DFT results

With transition-state theory on optB88-vdW//r²SCAN+rVV10, we obtain for the reaction Ru(EtCp)2 → C14H17Ru* + H* (by C-H scission; Ru(EtCp)2 = bis(ethylcyclopentadienyl)ruthenium) at a full inhibitor layer of acetone (bound by acetone → C3H5O* + ½ H2; 4.4 per nm²), less one molecule per cell, on clean Ru(0001) (lateral cell area 1.57 nm², under 10 Pa of gas) (remark: not checked against measurements; an unconfirmed saddle; assumes that the H is carried off; the inhibitors move aside, over an unknown barrier; with estimated vibrations) a log10 of the net rate per site in s⁻¹ at 150 °C, ignoring competing reactions of 4.0, a log10 of the net rate per site in s⁻¹ at 250 °C, ignoring competing reactions of 3.8 and a log10 of the net rate per site in s⁻¹ at 350 °C, ignoring competing reactions of 3.2.